Computed values

[vdW-DF2] (101) Y₃RuAu₂ surface (space group P4/mmm), film 9.9 angstroms in thickness: electronic density of states near the Fermi level (within about 0.2 eV) = 0.780 states/eV per atom
[BEEF-vdW] Yb₃Pd₄ (space group R3̄), neutral Yb-on-Pd antisite defect (Yb_Pd) (site 1 of 3), 28-atom cell, Pd-rich growth conditions (remark: doubtful: it includes the strain energy of another functional's geometry): E_form = 3.90 eV